First-principles data

HISS run on substitutional N on the O site in amorphous Ga-Zn-O (Ga:Zn = 1:2), average over sites (remark: a learned potential made the glass; not checked against measurements, and a related check on crystals missed; a single hole may be bound too weakly) finished: transition level below conduction band (+1/0) = 1.89 eV, transition level below conduction band (0/-1) = 1.41 eV, transition level above valence band (+1/0) = 1.78 eV, transition level above valence band (0/-1) = 2.26 eV
DD-PBE0 run on Cl on O's site in amorphous InGaZnO4 of low density (5.53 g/cm³), at an O site originally bonded to Ga at 1.87 Å, In at 2.11 Å, In at 2.24 Å, In at 2.42 Å (remark: a learned potential made the glass; not checked against measurements; one site in one model; includes a lasting rearrangement of the glass) finished: Fermi level, counted upwards from the conduction band minimum, at which the ion takes two electrons and parts into a neutral O vacancy and a distant ion (charge +1) = -0.21 eV
r2SCAN on r2SCAN+rVV10 geometries run on a-SiO2 functionalized with OH at 4.1 groups/nm², adsorbed product of the step O-H* + (O)2Zr(C5H5)(NMe2)* → (O)3Zr(C5H5)* + HNMe2 (earlier: ZrCp(NMe2)3 binds at O-H and loses NMe2 as HNMe2, then the grafted group loses NMe2 as HNMe2 to another O-H), adsorbate coverage of 0.69 per nm² (remark: one small patch, and a learned potential made the glass; the surface is metastable, as it has a lower form; the product may have lower forms) finished: shift of the vacuum level by the adsorbate (relative to the adsorbate-free surface) = -0.39 eV
r²SCAN run on Ta in Im-3m, Br trapped at a vacancy, Br next to 11 Ta, including the vacancy's formation, Br taken from HBr with release of H2 (remark: not checked against measurements) finished: solution energy (without zero-point energy) = 2.57 eV, solution energy (with zero-point energy) = 2.56 eV
r²SCAN run on β-Ga2O3 (C2/m) with 4.17% Te occupancy of the Ga sublattice (N_Te = 1.6×10²¹ cm⁻³), neutral dopants periodically arranged on C_s sites with 6-fold oxygen coordination, undoped lattice constants from r2SCAN, SOC omitted (remark: not checked against measurements; another form is close in energy, and other methods may prefer it; one dopant per cell can't show mixed charge states) finished: number of free carriers per dopant in the host's bands = 0.00
HSE06-D3(BJ)//r2SCAN+rVV10 with a CCSD(T) cluster correction run on Si(100)-(2×1):Cl with one Cl on each dimer atom, etch step (*Si)SiCl3 + Br(g) → *Si• + SiBrCl3(g) (Br• breaking the last Si-Si back bond; once the site has reacted with 2 Cl2), simulation cell with a 1.18 nm² cross-section parallel to the surface (remark: this method missed its lab check on barriers; a lower path may exist; includes the strain of a crowded layer; semilocal DFT tends to lower or remove radicals' barriers; without the halogen atom's spin-orbit coupling) finished: transition-state energy (relative to the separated reactants) = 0.64 eV
PBEsol on HSE06 geometries run on monoclinic HfO2 in P21/c, F on O's site next to Y on Hf's site, charge +1, spin 1/2, on the O site with 3 Hf at a mean 2.08 Å, about C1 symmetry, nucleus: Hf with 7 O at 2.04 to 2.24 Å, 2.15 Å from the atom with the most spin finished: net spin on the atom (in its Voronoi cell) = -0.009 electrons
r²SCAN run on C replacing O, with added H, close to the interface of the a-SiO2/a-InGaZnO4 heterostructure, model no. 2, at a depth of 6.6 Å in amorphous InGaZnO4 from interface 1 (remark: one site in one model; one charge is only metastable; the glass itself may hold the carrier; the passivant doesn't stay bonded at the defect; includes a wider rearrangement of the stack; an unsure charge correction; its depth differs with its charge; the same calculation in HSE06 missed its lab check) finished: transition level above valence band of amorphous InGaZnO4 (+7/-1) = 1.66 eV
TASK on r2SCAN geometries run on heavily doped SiGe (F-43m) with 1.56% substitution of Si by Zn ([Zn] = 3.7×10²⁰ cm⁻³), periodically doped ordered alloy, neutral impurities, r2SCAN cell parameters from before doping, excluding SOC (remark: not checked against measurements) finished: number of free holes per dopant = 2
r2SCAN+rVV10 run on bare NiSi(010), in the setting Pnma, whose b is the shortest axis, Al atom (bonded to C and 2 Cl, and to Si of the surface) of intact adsorbed AlMeCl2, coverage 0.89 per nm² (remark: the thin slab distorts; the surface is metastable, as it has a lower form; at best metastable, as a reacted form is lower) finished: bond length Al-C = 1.94 Å, shortest bond length Al-Cl = 2.23 Å, longest bond length Al-Cl = 2.33 Å, bond length Al-Si (to the surface) = 2.49 Å, height above the adsorbate-free surface's top heavy atom = 2.3 Å
PBEsol on HSE06 geometries run on alpha-Al2O3, point defect Ru(i), charge 0, spin 1, about S6 symmetry, nucleus: Ru with 2 Al at 2.20 Å and 6 O at 2.22 Å, part of the defect and with the most spin (remark: the ground state is unsure) finished: net spin on the atom (in its Voronoi cell) = 1.516 electrons
rev-vdW-DF2 run on surface-bound CHOH on aluminum-terminated Ni2Al3(10-11) finished: shortest bond from adsorbate C to surface Al = 2.02 Å, shortest bond from adsorbate O to surface Al = 2.01 Å, C-H bond length within the adsorbate = 1.10 Å, C-O bond length within the adsorbate = 1.54 Å, O-H bond length within the adsorbate = 0.98 Å
r²SCAN run on monoclinic ZrO2 in P21/c, N on O's site next to Sc on Zr's site, in its lowest form at each charge (remark: the pair may not be bound; not checked against measurements) finished: lowest principal value of the elastic dipole (positive if it expands the crystal) (charge -2, Fermi level at the valence band top) = 0.5 eV, middle principal value of the elastic dipole (positive if it expands the crystal) (charge -2, Fermi level at the valence band top) = 1.5 eV, highest principal value of the elastic dipole (positive if it expands the crystal) (charge -2, Fermi level at the valence band top) = 10.0 eV
HSE06 ΔSCF on r2SCAN geometries run on amorphous In2O3, In atom (neighbours O at 2.11, 2.15, 2.16, 2.17, 2.18 and 2.32 Å; nearest metal In at 2.95 Å; 2.38 Å from the defect) at interstitial H (charge +1; as a hydroxyl; nearest metals In at 2.4 Å, In at 2.7 Å, In at 2.7 Å, In at 2.8 Å and In at 2.8 Å) (remark: not checked against measurements; a learned potential made the glass; without the cell's charged background, about 0.2 eV higher per unit of positive charge) finished: core-level In 3d binding-energy shift (relative to its element's mean in the defect-free film) = -0.10 eV
rev-vdW-DF2 run on 4H-SiC(0001) with one OH on every top-layer Si atom, ordered monolayer of the silanetriol C11H26O4Si (O-H* + R-Si(OH)3 → O-Si(OH)2R* + H2O, R = 11-hydroxyundecyl), molecular coverage 4.07 nm⁻², 1 per periodic cell (remark: not checked against measurements; on the hexagonally stacked one of this polytype's two terraces; the silanes aren't cross-linked) finished: reaction energy per molecule (from the uncoated surface and the gas, negative if favourable) = -1.34 eV, reaction energy per area (from the uncoated surface and the gas, negative if favourable) = -5.5 eV/nm²
r2SCAN+rVV10 run on Ge(100)-(2×1), with one OH and one H on each dimer, and every OH on the same side of the row, etch step (*Ge)2(*GeH)Ge(OH) + HF(g) + H2O(g) → (*Ge)2GeF(OH) + *GeH2 + H2O(g) (HF breaking the Ge-Ge dimer bond, with H2O as the proton's relay), at the Ge that starts bonded to O at 1.80, Ge at 2.44, Ge at 2.45 and Ge at 2.51 Å, whose 2.51 Å bond breaks, 1.28 nm² cell (remark: its k-points omit Γ, so the gap may be too wide) finished: highest occupied level of the slab (before the step, relative to vacuum) = -5.08 eV, lowest unoccupied level of the slab (before the step, relative to vacuum) = -3.68 eV, highest occupied level of the slab (after the step, with any gaseous product gone, relative to vacuum) = -5.13 eV
GGA-PBEsol run on isolated W adatom at the B-type step (triangular microfacet) on Pd(111) (remark: the same calculation in r2SCAN+rVV10 missed its lab check on metal adatoms; the program warned about an electronic state; one such structure, met by chance) finished: adsorption energy from the free atom, once it has entered or rearranged the surface = -9.561 eV
ωB97X-D3(BJ) run on reactant complex of the gas-phase protolysis WH2Cp2 + CH3CH(CH3)OH → WH(CH3CH(CH3)O)Cp2 + H2, singlet state finished: W-H distance (bond that the reaction breaks) = 1.71 Å, W-H Mayer bond order (bond that the reaction breaks) = 0.86, H-O distance (bond that the reaction breaks) = 0.98 Å, H-O Mayer bond order (bond that the reaction breaks) = 0.91, W-O distance (bond that the reaction forms) = 3.72 Å, W-O Mayer bond order (bond that the reaction forms) = 0.00
LAK on r2SCAN geometries run on amorphous oxide of In and Ga in the atomic ratio 1:5, O atom (bonded to 3 Ga; 1.68 Å from the defect) at interstitial H (charge -1; as a hydroxyl; nearest metals Ga at 2.2 Å, In at 2.6 Å, Ga at 2.8 Å, Ga at 2.8 Å and Ga at 3.1 Å) (remark: such values missed their lab check; a learned potential made the glass; metals trap two of the electrons, and in HSE06 such forms are almost never as stable as charge +1; includes a lasting rearrangement of the glass) finished: quadrupole coupling C_Q of ¹⁷O = 3.49 MHz
RPBE on r2SCAN geometries run on W2C in P-31m, In migration by the vacancy mechanism, on W's site, paired with a vacancy of W (remark: the same calculation in r2SCAN missed its lab check) finished: activation energy of diffusion at a fixed vacancy concentration = 2.71 eV
DD-PBE0 on HSE06 geometries run on alpha-quartz GeO2 in P3121, Hf on Ge's site next to a vacancy of O, charge +1, spin 1/2, about C1 symmetry, nucleus: O with 2 Ge at 1.74 Å, 4.43 Å from the atom with the most spin (remark: this charge is never the stable one) finished: isotropic ¹⁷O hyperfine coupling a = -7.04 MHz, axial ¹⁷O hyperfine coupling b (A∥ = a + 2b) = -0.95 MHz, quadrupole coupling eQVzz/h of ¹⁷O = -7.63 MHz, net spin on the atom (in its Voronoi cell) = 0.005 electrons
ωB97M-V/SMD//B3LYP-D4 with 12 explicit outer waters run on aqueous-phase deprotonation [Au(C2H5NO2)(OH)(H2O)2]²⁺ → [Au(C2H4NO2)(OH)(H2O)]⁺ + H⁺ + H2O, ligand, in any protonation state: glycinate (remark: this method missed its lab check; the method's mean absolute error on like measurements is 1.6 log units; a structure keeps a stray imaginary mode) finished: pKa at 25 °C = -4.2, standard Gibbs energy of reaction at 25 °C = -24.2 kJ/mol
LAK ΔSCF on r2SCAN geometries run on amorphous oxide of In and Zn in the atomic ratio 1:5, Zn atom (neighbours O at 1.91, 1.93 and 1.98 Å; H at 1.80 Å; nearest metal Zn at 2.75 Å; 1.8 Å from the defect) at an O vacancy holding two H (charge +2; as one H on metal and a hydroxyl; the missing O was bonded to 4 Zn; nearest metals Zn at 1.7 Å, Zn at 2.0 Å, Zn at 2.2 Å, Zn at 2.6 Å and In at 3.1 Å) (remark: not checked against measurements; a learned potential made the glass; includes a lasting rearrangement of the glass; without the cell's charged background, about 0.2 eV higher per unit of positive charge) finished: core-level Zn 2p binding-energy shift (relative to its element's mean in the defect-free film) = 0.26 eV
HSE06 on r2SCAN geometries run on amorphous oxide of Ga and Zn in the atomic ratio 2:1, H atom (of a hydroxyl; nearest O at 0.987 and 1.74 Å; its O has Ga at 1.84 Å (which has 4 O), Zn at 1.89 Å (4 O)) at interstitial H (charge +1; as a hydroxyl; nearest metals Zn at 2.4 Å, Ga at 2.5 Å, Ga at 2.8 Å, Ga at 2.8 Å and Ga at 2.9 Å) (remark: such values missed their lab check, which had only other elements; a learned potential made the glass; includes a lasting rearrangement of the glass) finished: quadrupole coupling C_Q of ²H = 0.223 MHz, field-gradient asymmetry η = 0.11
transition-state theory on ωB97M-V//r2SCAN+rVV10 run on bare rutile TiO2(110), reaction N2H4 → NHNH2* + H* (dissociative adsorption), 1.15 nm² cell (remark: r2SCAN+rVV10 missed its lab check on barriers; sensitive to the slab's thickness) finished: log10 of the rate constant of crossing the barrier in s⁻¹ (from the adsorbed state, 100 °C) = 4.8, log10 of the rate constant of crossing the barrier in s⁻¹ (from the adsorbed state, 200 °C) = 6.4, log10 of the rate constant of crossing the barrier in s⁻¹ (from the adsorbed state, 300 °C) = 7.5, log10 of the rate constant of crossing the barrier in s⁻¹ (from the adsorbed state, 400 °C) = 8.3
ωB97X-D3(BJ) run on addition channel of the gas-phase OsO4 + CH3OH reaction leading to OsO3(CH3O)(OH) finished: reaction entropy at 298 K and 1 bar = -154.7 J/(mol K), zero-point contribution to the reaction enthalpy = 7.1 kJ/mol
scalar-relativistic CCSD(T) run on isolated system of one neutral lanthanum atom and one neutral lead atom, lowest-energy electronic solution found, head-on encounter, energy as E_CM (remark: not checked against measurements; lacks spin-orbit coupling, which matters here; less sure, as one determinant describes the pair poorly) finished: distance of closest approach (at 3 eV) = 2.166 Å, distance of closest approach (at 10 eV) = 1.940 Å
r²SCAN run on 2H-MoS2 in P63/mmc, O on S's site next to Ti on Mo's site, 2H polytype, at the measured lattice, charge -2 (remark: such values missed their lab check, which had only other elements) finished: initial-state S 2p binding-energy shift from the perfect crystal (one atom 2.4 Å from the defect's centre) = -1.40 eV, initial-state Mo 3d binding-energy shift from the perfect crystal (mean over 2 atoms 2.4 Å from the defect's centre) = -0.73 eV, initial-state S 2p binding-energy shift from the perfect crystal (mean over 2 atoms 2.6 Å from the defect's centre) = -1.38 eV, initial-state S 2p binding-energy shift from the perfect crystal (mean over 2 atoms 3.2 Å from the defect's centre) = -1.35 eV, initial-state Mo 3d binding-energy shift from the perfect crystal (mean over 2 atoms 3.4 Å from the defect's centre) = -0.95 eV, initial-state S 2p binding-energy shift from the perfect crystal (mean over 2 atoms 3.4 Å from the defect's centre) = -0.82 eV
PBE0-D3(BJ)/SMD//B3LYP-D4 run on wet chemical oxidation of the Si-Ge bond in SiGe (cluster model Si(GeH3)(OH)2-GeH3) by aqueous H2O2, oxidation in a single concerted step, etchant 1 M, no additional explicit water (remark: this method missed its lab check) finished: Gibbs energy of the reactant complex relative to the separated reactants (25 °C) = 22.1 kJ/mol, Gibbs energy of the transition state relative to the separated reactants (Si-O forms, Ge-O forms, Si-Ge breaks, O-O breaks and H transfer, 25 °C) = 111.7 kJ/mol, Gibbs energy of the product complex relative to the separated reactants (25 °C) = -442.9 kJ/mol
ωB97M-V/SMD//B3LYP-D4 with no outer waters run on aqueous [Ce(C3H2O4)2(OH)(H2O)2]²⁻, distorted pentagonal bipyramidal, doublet, ligand bound by 4 carboxyl O; ligand, in any protonation state: malonate finished: HOMO energy = -7.993 eV, LUMO energy (may be a diffuse state) = 0.608 eV, continuum solvation energy = -814.1 kJ/mol, dipole moment (about the center of mass) = 16.94 D
RPBE on r2SCAN geometries run on ZrC in Fm-3m, point defect Hf(Zr) (remark: not checked against measurements) finished: solution energy (against bulk Hf and bulk Zr) = -0.09 eV
r2SCAN-D4/SMD//B3LYP-D4 run on Sc–O bond-breaking reaction between OH⁻ and Sc(OH)2(H2O)-OSi(OH)3 (scandium silicate in the cluster approximation) under aqueous conditions, with 3 extra water molecules treated explicitly, 1 mol L⁻¹ etchant, via hydrolysis (remark: this method missed its lab check; the metal has fewer neighbors than in many solids, so may react far more easily than its film; the metal may hold too few waters; ωB97M-V's barriers on metals are below measured ones; forms with a further bridge, which can be much lower, were left out) finished: Gibbs energy barrier at 25 °C (largest rise from the reactants or any minimum reached first) = 36.9 kJ/mol, log10 of the Eyring rate per bond in s⁻¹ (25 °C, 1 mol/L of etchant) = 6.3